DFT results

DFT-r2SCAN run on Y2CoAl4Si2 in I4/mmm finished: plasma frequency = 3.05 eV, rms Fermi velocity = 5.40 ×10⁵ m/s, resistivity times mean free path = 29.1 ×10⁻¹⁶ Ω m², lowest plasma frequency = 1.67 eV, highest plasma frequency = 3.54 eV, resistivity times mean free path along best axis = 21.5 ×10⁻¹⁶ Ω m²